crystal & system & method & remark & result \\
\hline
Si(110), with one H on each top Si atom & reaction Si-H* + MoO2Cl2 → Si-MoO2Cl* + HCl (ligand exchange on a hydrogen-ended surface), 1.25 nm² cell & transition-state theory on r2SCAN+rVV10 & not checked against measurements & log10 of the surface reaction rate constant in s⁻¹, starting from the adsorbed state, at 300 °C -3.0; log10 of the surface reaction rate constant in s⁻¹, starting from the adsorbed state, at 400 °C -0.7 \\
α-cristobalite SiO2(101) with 4.9 single silanols per nm² & reaction O-H* + O-AlCl2* → (O)2AlCl* + HCl (later ligand exchange; following O-H* + AlCl3 → O-AlCl2* + HCl; the grafted Al is bonded to one O and one OH of the surface), 1.63 nm² cell & transition-state theory on RPBE//r2SCAN+rVV10 & r2SCAN+rVV10 missed its lab check on barriers; a lower path may exist; the products lie above the transition state & log10 k (k in s⁻¹) at 100 °C 0.1; log10 k (k in s⁻¹) at 200 °C 2.9; log10 k (k in s⁻¹) at 300 °C 4.7; log10 k (k in s⁻¹) at 400 °C 6.0 \\
H-terminated Si(001)-(2×1) except at the reaction site & reaction SiCl3* + H* → SiCl2* + HCl(g) (elimination from an adsorbed fragment; the group's Cl leaves with the other site's H, and its Si atom bonds to that site) at neighbouring atoms of two dimers in one row (Ge-SiCl3 and Ge-H), 2.36 nm² slab cell & transition-state theory on HSE06-D3(BJ)//r2SCAN+rVV10 with a ωB97M-V cluster correction & not checked against measurements & log10 k (k in s⁻¹) at 400 °C -10.3; log10 k (k in s⁻¹) at 600 °C -4.7; log10 k (k in s⁻¹) at 800 °C -1.2; log10 k (k in s⁻¹) at 1000 °C 1.2 \\